{"compound": "Pca2_1 HfO2 (111) slab in vacuum (5 cation layers)", "system": "polarization along c, chlorine substituted for oxygen 2:1 on both surfaces, 1 O replaced per surface per 45 Å² cell", "method": "r2SCAN on r2SCAN+rVV10 geometries", "remark": "not checked against measurements; includes the effect of the field from its faces' net charge", "surface excess energy per unit area, averaged over the top and bottom surfaces and referenced to the crystal and free HCl and H2O at 0 K [J m⁻²]": 0.896, "ΔE vs. bulk m-phase (P21/c) and free HCl and H2O at 0 K [meV per cation]": 313.0, "ΔE_rxn per O exchanged for 2 Cl (clean-slab reference, HCl consumed, H2O formed, negative if favored) [eV]": -1.697}
{"compound": "Pca2_1 ZrO2 (111) slab in vacuum (2 cation layers)", "system": "polar c axis, 1×2 supercell, 1 O²⁻ added to the positive surface and as many removed from the negative surface per 92 Å² cell, surfaces labeled by the as-cut polarization", "method": "r2SCAN+rVV10", "remark": "not checked against measurements; the film left that phase as it relaxed, and what it became depends on the search", "surface excess energy per unit area relative to the parent crystal, averaged over both sides [J m⁻²]": 1.321, "energy with respect to the bulk monoclinic (P21/c) phase [meV per cation]": 977.9, "energy change relative to the bare film per pair of surface charges added (negative = favorable) [eV]": -1.501, "vacuum level step across the film (positive-polarization side minus negative-polarization side) [eV]": 0.04}